{"formula": "H_i defect in amorphous Ga-Zn oxide, cation ratio Ga:Zn = 1:5", "case": "hydroxyl on Ga and Zn (O–metal distances 1.87 and 2.16 Å in that order), charge -1, closest O to H outside the hydroxyl at 2.17 Å", "xc": "DFT-r2SCAN", "remark": "a learned potential made the glass; this method's wavenumbers just missed their lab check", "harmonic O-H stretching frequency [cm⁻¹]": 3637, "d(O–H) [Å]": 0.971, "H Bader charge [e]": 0.58}
{"formula": "interstitial H in amorphous In-Ga-Zn oxide (In:Ga:Zn = 3:1:2)", "case": "charge +1, as a hydroxyl whose O is bonded to In at 2.21 Å, In at 2.26 Å, In at 2.37 Å, with the next O 2.52 Å from H", "xc": "DFT-r2SCAN", "remark": "a learned potential made the glass; this method's wavenumbers just missed their lab check", "harmonic O-H stretching frequency [cm⁻¹]": 3747, "d(O–H) [Å]": 0.966, "H Bader charge [e]": 0.57}
{"formula": "interstitial H in amorphous In-Ga-Zn oxide (In:Ga:Zn = 2:1:2)", "case": "charge -1, as a hydroxyl whose O is bonded to Zn at 2.02 Å, In at 2.33 Å, In at 2.33 Å, with the next O 1.71 Å from H", "xc": "DFT-r2SCAN", "remark": "a learned potential made the glass; this method's wavenumbers just missed their lab check", "harmonic O-H stretching frequency [cm⁻¹]": 3200, "d(O–H) [Å]": 0.991, "H Bader charge [e]": 0.61}
{"formula": "H interstitial in low-density amorphous InGaZnO₄ (5.53 g/cm³)", "case": "charge state q = +1, hydroxyl with r(O–Zn) = 1.96, 2.11 Å, r(O–In) = 2.26 Å and r(H···O) = 2.0 Å to the next O", "xc": "DFT-r2SCAN", "remark": "a learned potential made the glass; this method's wavenumbers just missed their lab check", "harmonic O-H stretching frequency [cm⁻¹]": 3609, "d(O–H) [Å]": 0.974, "H Bader charge [e]": 0.60}
{"formula": "H_i defect in amorphous In-Ga oxide, cation ratio In:Ga = 3:1", "case": "hydroxyl on Ga and In (O–metal distances 1.93 and 2.23 Å in that order), charge +1, closest O to H outside the hydroxyl at 2.12 Å", "xc": "DFT-r2SCAN", "remark": "a learned potential made the glass; this method's wavenumbers just missed their lab check", "harmonic O-H stretching frequency [cm⁻¹]": 3473, "d(O–H) [Å]": 0.980, "H Bader charge [e]": 0.62}
{"formula": "interstitial H in amorphous Ga-Zn oxide (Ga:Zn = 1:2)", "case": "charge +1, as a hydroxyl whose O is bonded to Ga at 2.04 Å, Zn at 2.08 Å, with the next O 2.01 Å from H", "xc": "DFT-r2SCAN", "remark": "a learned potential made the glass; this method's wavenumbers just missed their lab check", "harmonic O-H stretching frequency [cm⁻¹]": 3472, "d(O–H) [Å]": 0.979, "H Bader charge [e]": 0.59}
{"formula": "H interstitial in amorphous In-Ga-Zn-O (In:Ga:Zn = 2:2:1)", "case": "-1 charge state, OH with O bonded to In×2 (2.15/2.22 Å), d(H···O) = 1.79 Å to the next O", "xc": "DFT-r2SCAN", "remark": "a learned potential made the glass; this method's wavenumbers just missed their lab check", "harmonic O-H stretching frequency [cm⁻¹]": 3411, "d(O–H) [Å]": 0.980, "H Bader charge [e]": 0.61}
{"formula": "H interstitial in amorphous In-Ga-Zn-O (In:Ga:Zn = 1:3:2)", "case": "hydroxyl on Ga and In (O–metal distances 1.88 and 2.14 Å in that order), charge +1, closest O to H outside the hydroxyl at 1.64 Å", "xc": "DFT-r2SCAN", "remark": "a learned potential made the glass; this method's wavenumbers just missed their lab check", "harmonic O-H stretching frequency [cm⁻¹]": 2876, "d(O–H) [Å]": 1.008, "H Bader charge [e]": 0.64}
{"formula": "H interstitial in amorphous In-Ga-Zn-O (In:Ga:Zn = 4:1:1)", "case": "-1 charge state, OH with O bonded to In×2 (2.04/2.10 Å), d(H···O) = 1.43 Å to the next O", "xc": "DFT-r2SCAN", "remark": "a learned potential made the glass; this method's wavenumbers just missed their lab check", "harmonic O-H stretching frequency [cm⁻¹]": 2516, "d(O–H) [Å]": 1.025, "H Bader charge [e]": 0.63}
{"formula": "H interstitial in amorphous In-Ga-Zn-O (In:Ga:Zn = 2:3:1)", "case": "in charge state +1, bonded as H–O(Ga)3 with O–Ga distances 2.03, 2.05, 2.28 Å, next O 1.96 Å from H", "xc": "DFT-r2SCAN", "remark": "a learned potential made the glass; this method's wavenumbers just missed their lab check", "harmonic O-H stretching frequency [cm⁻¹]": 3477, "d(O–H) [Å]": 0.978, "H Bader charge [e]": 0.59}
{"formula": "H interstitial in amorphous In-Ga-Zn-O (In:Ga:Zn = 1:1:2)", "case": "charge state q = +1, hydroxyl with r(O–Zn) = 2.03, 2.11 Å, r(O–In) = 2.18 Å and r(H···O) = 2.06 Å to the next O", "xc": "DFT-r2SCAN", "remark": "a learned potential made the glass; this method's wavenumbers just missed their lab check", "harmonic O-H stretching frequency [cm⁻¹]": 3421, "d(O–H) [Å]": 0.983, "H Bader charge [e]": 0.60}